Calculations on V2AlZn5 in C222 with MACE-MPA-0 (machine-learned potential) (remark: doubtful: the cell and its end members may not have kept one structure) yield a ΔE_mix vs. I4/mmm VAl3 and I4/mmm VZn3 of -19.13 meV/atom.